TaN (space group P-6m2), iodine hopping between interstitial positions, in its equilibrium configuration I kicks out a host N and occupies its site, at the rate-limiting transition state for 3D diffusion, I coordinated by 2 N and 3 Ta, host N displaced off-lattice by DFT (r2SCAN) -> minimum I-N distance 1.83 Å, minimum I-Ta distance 2.35 Å, d(I–V_N) with the vacancy at the nearest ideal N site 0.71 Å